Computed values

compound, space group, system, method, cell volume per atom [A^3/atom]
SnGeSSe, "Pmmn, orthorhombic", at p = 0.5 GPa, PBEsol, 22